Simulation summary

r2SCAN+rVV10 gives Ta3SiTe6 (Pnma) a volume of 26 Å³/atom.